Calculated properties

crystal  symmetry  system  method  remark  result
amorphous Ga-Zn oxide (Ga:Zn = 2:1)  -  Zn atom (bonded to 4 O at 1.91 to 2.12 Å), defect-free, quenched sample 5  r2SCAN with semicore states  such values missed their lab check; a learned potential made the glass; the sign means little, as η is near 1  C_Q (e²qQ/h) of ⁶⁷Zn -16.5 MHz
cubic SrTiO3 (Pm-3m) with Ce at 3.7% of the Ti positions and a dopant density of 6.2 × 10²⁰ /cm³  -  non-SOC calculation, ordered array of neutral impurities, host at its undoped r2SCAN lattice constants  TASK on r2SCAN geometries  not checked against measurements; forms that distort the whole host were lower  shift of the valence band maximum on doping, referenced to the host atomic cores -0.021 eV; band-unfolding weight of the VBM state 99 %; projection of the VBM state onto Ce 0.0 %; CBM shift upon doping, with host-core alignment 0.033 eV; unfolded weight at the conduction band edge E_c 81 %; Ce contribution to the conduction band minimum 0.1 %
HfO2 glass  -  reaction Hf-O + H2S → Hf-SH + H-O of one molecule with one Hf-O bond, mean of representative bonds, n = 3  r2SCAN+rVV10  this method missed its lab check on reaction energies; a learned potential made the glass; the search is unsure in glasses with a metal; many such bonds gave no path; at some sites the attacked bond doesn't fully break; at some sites it includes a lasting rearrangement of the glass  ΔE_r with respect to the isolated gas molecule and the empty glass host (exothermic if < 0) 2.97 eV
clean Si(001)-(2×1) surface, ε_xx = ε_yy = −3.0%  -  reaction Al (second layer) + Si (top layer) → Al (top layer) + Si (second layer) (direct exchange between the top two layers; the two bonded atoms swap places directly, with no adatom or vacancy to help), surface cell area 2.22 nm²  HSE06-D3(BJ)//r2SCAN+rVV10  not checked against measurements; its electronic state is in doubt; the reference surface relaxed to a lower form  reverse barrier (largest rise from a minimum to a saddle) 1.67 eV
surface reaction MoI4(ads) + Al(ads) → MoI3(ads) + AlI(ads) on Mo(110) bearing 14.3 preadsorbed Al per nm²  -  1.12 nm² surface supercell  harmonic transition-state theory on optB88-vdW//rev-vdW-DF2  the same calculation in rev-vdW-DF2 missed its lab check on clean surfaces' barriers; may be too fast, as any rise to the separated fragments isn't counted  common logarithm of the rate constant of the forward reaction in s⁻¹ per site, at 200 °C and unit coverages 6.8; common logarithm of the rate constant of the forward reaction in s⁻¹ per site, at 300 °C and unit coverages 7.8; common logarithm of the rate constant of the forward reaction in s⁻¹ per site, at 400 °C and unit coverages 8.5
otherwise clean InN(11-20) surface  -  reaction H2O(g) + CH3* → OH* + CH4(g) (exchange with a surface group; the molecule's H atom bonds to the surface group's C atom, and the rest of the molecule stays on the surface) at a surface In atom, neighbouring N site occupied by H, cell area 1.40 nm²  RPBE//r2SCAN+rVV10  not checked against measurements  E_a from the adsorbed state 1.26 eV; E_TS relative to separated reactants 0.52 eV
amorphous In-Ga mixed oxide with a molar In-to-Ga ratio of 2:1  -  mean spectrum of 8 random O atoms, pristine, quenched model 5, 1 eV broadening, energies calibrated against the measured ZnO peak  r2SCAN with a full core hole  such values missed their lab check; a learned potential made the glass  O K-edge absorption onset at a cross section of 0.25 Mb 531.97 eV; E_centroid (O K-edge XAS, 528–548 eV) 538.52 eV; position of the 1st of 2 absorption peaks at the O K edge 534.0 eV; energy of the 2nd of 2 peaks in the O K-edge XANES 538.5 eV
trimethylsilylated α-cristobalite SiO2(101) (2.4 OSiMe3/nm², 2.4 OH/nm²)  -  intact adsorbed W(NtBu)2(NMe2)2, adsorbed at an areal density of 0.61/nm²  r2SCAN on r2SCAN+rVV10 geometries  one of several forms of this termination  ΔE_vac (adsorbate-covered minus adsorbate-free surface) 0.07 eV
GaAlAs2 (P-4m2) doped with carbon to 3.4×10²⁰ cm⁻³ (3.12% of the gallium sites)  -  ordered alloy supercell, periodic charge-neutral doping, pristine r2SCAN lattice constants, SOC not included  LAK on r2SCAN geometries  not checked against measurements  energy of the Γ valley above the CBM (undoped) 0.144 eV; conduction valley energy at k = 0.94·M (from Γ) relative to the CBM in the undoped host 0.248 eV
first intermediate in the aqueous cleavage of the Si-Ge bond of SiH2(GeH3)-GeH3 (a cluster model of SiGe) by F⁻ with NH4⁺  -  3 further explicit waters, etchant at 1 mol/L, its parts already together, associative path; at this point: adduct  B3LYP-D4/C-PCM  -  length of the Si–Ge bond to the leaving group 2.551 angstrom; new-bond length d(Si–F) 1.841 angstrom; angle θ between the newly formed bond and the bond to the leaving group (LG) 176 degrees
reaction Rh(cod)(Cp)* + O* → Rh(Cp)* + cyclo[CH(O)CH2CH2CHCHCH2CH2CH]* on Rh(111) precovered with 5.1 O per nm²  -  1.57 nm² cell, cod: 1,5-cyclooctadiene  optB88-vdW//rev-vdW-DF2  the same calculation in rev-vdW-DF2 missed its lab check on clean surfaces' barriers; the barrier may be too high, as the path starts above the reactants' lowest state; the clean surface's value is doubtful; only an estimate, as no saddle converged; the clean surface's cell may differ in width  coverage-induced shift of the transition-state energy from its clean-surface value, both relative to the gas phase 2.31 eV
Co(0001) (clean surface)  -  C atom (bonded to N and 2 C, and to Co of the surface) of intact adsorbed benzotriazole, adsorbed at an areal density of 1.19/nm²  r2SCAN+rVV10  -  C-N bond distance 1.38 angstrom; shortest C-C bond distance 1.41 angstrom; maximum bond distance r_max(C–C) 1.44 angstrom; adsorbate–surface C–Co bond length 2.09 angstrom; Δz above the uppermost heavy atom of the adsorbate-free surface 2.0 angstrom
the reaction Si2H6* → SiH3SiH2* + H* on Si-terminated tetragonal MoSi2(112) precovered with 7.3 O per nm²  -  1.24 nm² cell  harmonic transition-state theory on r2SCAN+rVV10//rev-vdW-DF2  the same calculation in rev-vdW-DF2 missed its lab check on clean surfaces' barriers; the surface itself rearranges; the layer rearranges into a lower form than its reference; counts from the reactant's rearranged layer; may include a further rebuilding of the surface; a lower path may have been missed  log10(k_rev/s⁻¹) at 300 °C, per site at unit coverages 5.8
IrSi  Pnma  Ag diffusing by the vacancy mechanism, substitutional on the Si site, paired with a Si vacancy, b < a < c setting  RPBE on r2SCAN geometries  not checked against measurements  solute–vacancy binding energy (positive = attractive) 0.54 eV
shorted metal-insulator-metal capacitor with MoSi2(110) electrodes and a wurtzite ZnO(0001) dielectric  -  8-cation-plane film, tetragonal MoSi2 coherently strained to the film, abrupt interfaces, single domain  r2SCAN+rVV10  this method missed its lab check; the electrode is strained by up to 5.6%; carriers spilled into the film in r2SCAN+rVV10, so barriers and fields reflect a pinned band edge, not the interface; includes any change in the interface's bonding  electron barrier with polarization pointing away from the electrode minus that with it pointing toward the electrode -0.92 eV; effective screening length of the metal–ferroelectric interface -0.045 angstrom
Ir(hfac)(CO)2 adsorbed on Ir(211) precovered with 7.7 CO per nm²  -  1.82 nm² cell, hfac: hexafluoroacetylacetonate  RPBE//rev-vdW-DF2  the same calculation in rev-vdW-DF2 missed its lab check on clean surfaces; it may split as it lands  chemisorption or physisorption energy (negative if bound) 2.80 eV